Computed values

missing Si atom close to the SiO2/Si(111) heterointerface, 4.0 Å into Si from interface 1, 4-fold Si-coordinated site by TASK (remark: one site in one model; a nearby site is lower; a lower state of another sort isn't counted; the same calculation in HSE06 missed its lab check) => effective electron correlation energy, U_eff, of the defect in charge state +1 0.17 eV, effective electron correlation energy, U_eff, of the defect in charge state 0 1.02 eV, effective electron correlation energy, U_eff, of the defect in charge state -1 0.24 eV
β-gallium oxide, substitutional vanadium on the Ga site, charge 0, spin 1, on the Ga site with 6 O at a mean 2.00 Å, about Cs symmetry, nucleus: O with 2 Ga at 1.83 to 1.94 Å and 1 V at 1.98 Å, 1.98 Å from the atom with the most spin, mean of 2 alike by r²SCAN on HSE06 geometries (remark: in a test radical the isotropic part was over 25% off the all-electron value) => isotropic hyperfine interaction with the oxygen-17 nucleus -0.14 MHz, A_dip(¹⁷O) (A∥ = A_iso + 2A_dip) 0.85 MHz
reaction MoO2(acac)2* → MoO(acac)2* + O* on Mo(110) precovered with 4.6 O per nm², 1.75 nm² cell, acac: acetylacetonate by harmonic transition-state theory on RPBE//rev-vdW-DF2 (remark: the barrier may be too high, as the path starts above the reactants' lowest state; the saddle has no imaginary mode on a rigid slab; may be too fast, as any rise to the separated fragments isn't counted) => log10(k_f/s⁻¹) at 200 °C 6.5, log10(k_f/s⁻¹) at 300 °C 7.7, log10(k_f/s⁻¹) at 400 °C 8.5, log10(s_r) at 300 °C, with s_r the reactive sticking coefficient without blocking by the layer 0.0
GaF3(01-12) surface at its five-coordinated site, ligand transfer F* + HI → I* + HF, which hands I to a top Ga atom (originally bonded to 5 F), 2.01 nm² slab cell by rev-vdW-DF2//r²SCAN+rVV10 (remark: not checked against measurements; the product has a lower form) => ΔE_rxn (separated reactants → separated products) 0.48 eV, energy of the desorbed gaseous product relative to its adsorbed state 0.65 eV
Al (space group Fm-3m), Si on Al's site by r2SCAN (remark: not checked against measurements) => dissolution energy of Si, referenced to bulk Si 0.60 eV
InP (indium phosphide) (space group F-43m), struck In lattice atom, PKA coordinated by 4 P, 144-atom supercell, 0 K, recoil direction [-1 -0.72 0.65], 11° from the direction to a bonded neighbor, impact parameter 0.5 Å with the P atom 2.5 Å ahead, single trajectory, PKA energy 17.2 eV by r²SCAN molecular dynamics => E_kin of the PKA at 834.49 fs 0.11 eV
Mo2C (dimolybdenum carbide) (space group Pbcn), vacancy-mediated Fe diffusion, replacing molybdenum, paired with a molybdenum vacancy, with a < c < b by r2SCAN => QTAIM (Bader) net atomic charge of Fe at the saddle point 0.68 e, transition-state iron magnetic moment 2.76 μ_B, transition-state relaxation volume -4.7 Å^3, shortest Fe-C interatomic distance at the saddle point 2.03 Å
the gas-phase ligand exchange HfH3(CH3O) + BH3 → HfH4 + BH2OCH3 by PBE0-D3(BJ)//ωB97X-D3(BJ) (remark: not checked against measurements) => H(products) − H(reactants) at 298 K 65.4 kJ/mol
O vacancy decorated with 2 H near the interface of amorphous HfO2 on amorphous SiO2 (model no. 2), 0.3 Å from interface 1 on the amorphous HfO2 side by HISS (remark: one site in one model; a lower structure may be missing; the passivant doesn't stay bonded at the defect; includes a wider rearrangement of the stack; an unsure charge correction; not checked against measurements) => energy of reaction for passivation, atoms referenced to H2 molecules, Fermi energy at midgap of a-HfO2 (negative = exothermic) -0.45 eV
the reaction Al(CH3)Cl* → AlCl* + CH3* on Rh(100) by rev-vdW-DF2 (remark: this method puts whole depositions too far uphill) => energy change of the surface reaction, each species adsorbed on its own -0.42 eV
amorphous GeSe2, reaction Ge-Se + NH3 → Ge-NH2 + H-Se of one molecule with one Ge-Se bond, at one 2.35 Å bond picked as typical, with the attacked Ge bonded to 4 Se, and the leaving Se to 2 Ge at an angle of 107° to the bond by rev-vdW-DF2 on r²SCAN+rVV10 geometries (remark: the same calculation in r2SCAN+rVV10 missed its lab check on reaction energies; a learned potential made the glass) => reaction energy relative to the gas-phase molecule and the pristine glass (negative = exothermic) 0.72 eV
TaSi2 (space group P6222), H trapped at a vacancy of Ta, H next to 2 Si and 1 Ta, including the vacancy's formation, H taken from H2 gas, removed Ta referred to the pure element by RPBE on rescaled r²SCAN geometries (remark: not checked against measurements) => energy of solution ΔE_sol (ZPE not included) 3.56 eV, dissolution energy with r2SCAN zero-point correction 3.61 eV
monoclinic zirconia, C interstitial defect, overall spin moment 1 μB when the defect charge is -3, 0 μB when it is -4, metastable arrangement when it is -4 by DD-r²SCAN (remark: one charge is never the lowest (negative U); the same atoms are lower as another defect; such barriers missed their lab check, and real ones can be far lower) => E_b,n (classical, CC diagram, q = -3 before capture) 0.00 eV, electron capture barrier from Marcus theory (initial charge state -3) 0.00 eV
Mg+V co-substituted AlN in the zinc blende structure (cation site fractions: Mg 8.33%, V 4.17%), zero stress, one Al42Mg4V2N48 special quasirandom structure (SQS) by HSE06 on r²SCAN+rVV10 geometries (remark: not checked against measurements) => valence band offset relative to the wurtzite phase (anion-aligned) 0.77 eV, conduction band edge position relative to the wurtzite conduction band edge, aligned at the anions -0.30 eV
low-cristobalite SiO2 (101) facet terminated by single silanols at 4.9/nm², C atom (in a molecule with no bond to the surface; bonded to 2 H, C and S; one of 2 alike) of intact adsorbed Et2S, adsorption density 0.61 nm⁻² by r²SCAN ΔSCF on r²SCAN+rVV10 geometries (remark: not checked against measurements) => core-level C 1s binding-energy shift (relative to C bonded to 2 H, C and S in gaseous Et2S) -0.33 eV, initial-state part of the C 1s shift (relative to C bonded to 2 H, C and S in gaseous Et2S) 0.40 eV, final-state (screening) part of the C 1s shift (relative to C bonded to 2 H, C and S in gaseous Et2S) -0.73 eV
SiO2 on 4H-SiC(1-100), C atom (bonded to 3 Si at 1.83 to 1.86 Å; 2.9 Å from the defect's centre; 0.8 Å into the 4H-SiC from the interface) at C on Si's site (charge +1; spin moment 1 μB; 2.3 Å into the 4H-SiC from the interface) in a stack by HSE06 (remark: one small model of the interface) => ground-state intrinsic atomic orbital (IAO) charge on the carbon atom -0.89 e
bare α-Al2O3 (0001) substrate, surface Al atom (bonded to 3 O, and to F of the adsorbate; 0.4 Å above the adsorbate-free surface's top heavy atom) beside intact adsorbed SiF2, adsorption density 0.73 nm⁻² by r²SCAN ΔSCF on r²SCAN+rVV10 geometries (remark: its lab check passed, but had no case like this; partly dissociated, with a bond stretched by over 18%; its calibration, in a metal, may not carry over; at best metastable, as a reacted form is lower) => E_B(Al 2p3/2) (adsorbate-free surface E_vac = 0, calibrated to one experimental line) 79.42 eV
β-phase Si3N4(0001), clean and reconstructed, one impact of a neutral 50 eV Ar atom, perpendicular incidence, impact site 0.1 Å from the centre of the largest hollow among the top atoms, path missing N (1.7 Å below the top) by 0.24 Å and Si (1.9 Å below the top) by 1.54 Å, slab temperature 0 K, depth origin at the host's highest atom, increasing downward by r²SCAN molecular dynamics (remark: one trajectory, not a mean) => potential energy change at 0.8 fs -0.02 eV, potential energy change at 5 fs 0.29 eV, potential energy change at 9.2 fs 2.67 eV, potential energy change at 13.7 fs 12.54 eV, potential energy change at 19.3 fs 19.20 eV, potential energy change at 27.8 fs 21.68 eV
hydroxyl-covered (0001) facet of hexagonal-phase La2O3 (10.0 OH/nm²), band of the antisymmetric La-O stretch of O bonded to Hf and three La (mixed with the Hf-O stretch of OH bonded to Hf and two La; skeletal bend at La bonded to eight O; one mode per cell) at the reacting site before the step O-HfCl3* + H2O → O-HfCl2(OH)* + HCl (earlier: HfCl4 binds at O-H and loses Cl as HCl), 1.2 nm² per periodic cell by PBEsol (remark: not checked against measurements; one of several forms of this termination; rough, from few k-points) => sum of the two in-plane components of the infrared intensity per cell 47 km/mol
RhAl (rhodium aluminide) (space group Pm-3m), vacancy-mediated Pt diffusion, substituting for Rh, as a complex with a vacant Rh site by RPBE on r²SCAN geometries (remark: not checked against measurements) => solute–vacancy binding energy (positive = attractive) 0.27 eV
the reaction Sc(N(CH3)2)3* + H* → Sc(N(CH3)2)2* + HN(CH3)2* on Al/Sc-terminated Al3Sc(111) precovered with 10.3 H per nm², 2.03 nm² cell by harmonic transition-state theory on rev-vdW-DF2 (remark: this method missed its lab check on clean surfaces' barriers; the surface itself rearranges; the barrier may be too low, as DFT didn't follow the whole path; DFT didn't follow the whole path; may be too fast, as any rise to the separated fragments isn't counted) => base-10 logarithm of the per-site forward rate constant in s⁻¹ at 200 °C and unit coverages 4.0, base-10 logarithm of the per-site forward rate constant in s⁻¹ at 300 °C and unit coverages 5.6, base-10 logarithm of the per-site forward rate constant in s⁻¹ at 400 °C and unit coverages 6.7
reaction Mo((CH3)3CN)(N(CH3)2)2* → Mo(N(CH3)2)2* + (CH3)3CN* on Mo/Si-terminated tetragonal MoSi2(110) by harmonic transition-state theory on RPBE//rev-vdW-DF2 => log10(k_f/s⁻¹) at 200 °C 1.2, log10(k_f/s⁻¹) at 300 °C 3.3, log10(k_f/s⁻¹) at 400 °C 4.8, log₁₀(k_−1/s⁻¹), reverse step, per site with θ = 1 for each reacting adsorbate, T = 300 °C -2.4
rhombohedral LaAlO3 (space group R-3c), Mn on Al's site, net spin 4 μB at charge 0 and 5 μB at charge -1 by HSE06 + one-dimensional multiphonon theory (remark: from an extrapolated curve; depends on where the coupling is taken; such values missed their lab check badly, and real capture can be far faster) => electron capture cross section by direct multiphonon emission at room temperature for the defect in charge state 0 1.9e-16 cm², electron capture cross section by direct multiphonon emission at 150 K for the defect in charge state 0 2.2e-16 cm², electron capture cross section by direct multiphonon emission at 450 K for the defect in charge state 0 1.8e-16 cm², electron trapping coefficient at room temperature via direct multiphonon emission, trap charge state 0 prior to capture 3e-09 cm³/s, apparent activation energy for thermally activated electron capture, from σ_n(T) near 300 K, capture at charge 0 0.00 eV
wurtzite ZnO(10-10) fluorinated to 11.9 F/nm², O atom (bonded to C, and to Zn of the surface; accepting an H bond from O) of intact adsorbed hexafluoroacetylacetone (enol), adsorption density 0.75 nm⁻² by r²SCAN ΔSCF on r²SCAN+rVV10 geometries (remark: its lab check passed, but had no case like this; the surface is metastable, as it has a lower form; at best metastable, as a reacted form is lower; a bond of the surface opens) => O 1s initial-state shift vs. the substrate line 1.06 eV
one He atom on free-standing monolayer 1H-WS2 with a vacancy of one W and three of its S neighbours (cut from the upper face) by rev-vdW-DF2 on r²SCAN+rVV10 geometries (remark: r2SCAN+rVV10 missed its lab check on the few such cases measured; the defect has reconstructed, with an atom moved to another site; partly strain, at r2SCAN+rVV10's lattice constant) => saddle-point energy for passage through the sheet, referenced to the gas phase 1.88 eV, ΔE‡ for permeation from the upper-side physisorbed minimum 1.91 eV
amorphous InGaZnO4 with one O atom replaced by F, O site originally coordinated by Ga (1.82 Å), Zn (2.01 Å) and In (2.11 Å) by HISS (remark: a learned potential made the glass; not checked against measurements; one site in one model; includes a lasting rearrangement of the glass) => Fermi level, counted upwards from the conduction band minimum, at which the ion takes two electrons and parts into a neutral O vacancy and a distant ion (charge +1) 0.00 eV
reaction Ti(N(CH3)2)2Cl2* → Ti(CH3NCH2)(N(CH3)2)Cl2* + H* on Al-terminated γ-TiAl(110) precovered with 3.7 CH3CH(CH2)CH3 per nm², slab cell with a surface area of 1.37 nm² by rev-vdW-DF2 (remark: this method missed its lab check on clean surfaces' barriers; the barrier may be too high, as the path starts above the reactants' lowest state; the surface itself rearranges; the layer rearranges into a higher form than its reference, and a lower one may exist; may include a further rebuilding of the surface; it binds differently on the clean surface) => TS energy shift, covered minus clean surface, gas-referenced 2.50 eV
a-InGaO (In:Ga = 3:1), O atom (bonded to 2 In and 1 Ga; 2.34 Å from the defect) at interstitial H (charge -1; as H on metal; nearest metals Ga at 1.6 Å, Ga at 2.9 Å, In at 2.9 Å, In at 3.0 Å and Ga at 3.2 Å) by LAK on r²SCAN geometries (remark: such values missed their lab check; a learned potential made the glass; usually not the lowest form at this charge) => C_Q(¹⁷O) 6.08 MHz
In-Ga-Zn oxide (amorphous, 1:1:2 metal atomic ratio), Zn atom (bonded to 4 O; 3.63 Å from the defect) at an O vacancy (charge +2; the missing O was bonded to 2 In, 1 Ga and 1 Zn; nearest metals In at 2.3 Å, Zn at 2.5 Å, Ga at 2.8 Å, In at 2.8 Å and Ga at 3.0 Å) by r2SCAN (remark: not checked against measurements; a learned potential made the glass; without the cell's charged background, about 0.2 eV higher per unit of positive charge; with the core hole its sign may differ) => Zn 1s binding energy shift in the initial-state approximation, relative to the Zn mean in the pristine film 0.70 eV, initial-state Zn 1s core-level binding energy shift relative to the same atom in the defect-free structure 0.21 eV
(111) surface of SrF2, reaction Sr(CH3COO)* + F* + CH3COOH(g) → Sr(CH3COO)2* + HF(g) at a top Sr atom (originally bonded to 7 F), 1.29 nm² slab cell by r²SCAN+rVV10 (remark: not checked against measurements) => reaction energy of ligand uptake 0.08 eV
O dangling bond (backed by one Al and one H) near the interface of amorphous Al2O3 on monolayer WSe2, 0.9 Å into the amorphous Al2O3 from interface 2, total charge 0, reaction: O-H + H′2 → O-H′ + HH′ by HISS (remark: one path at one site in one model; an end point may not be fully relaxed; not checked against measurements) => energy change of the reaction (products minus reactants) 0.00 eV
ordered AlSb0.125As0.875 (space group F-43m), substitutional In on the Al site, ordered alloy, 16e site, CN = 4 (As), mean bond 2.48 Å, μ_i set to the pure elemental phases by rev-vdW-DF2 with HSE06 band edges (remark: not checked against measurements) => midgap formation energy 0.68 eV, ground-state defect charge for E_F − E_V = E_g/2 0.00 e